[r2SCAN] CaSi3 in I4/mmm, point defect Sc_Ca (17-fold site), substituted fraction x = 1/16: substitution energy = 0.17 eV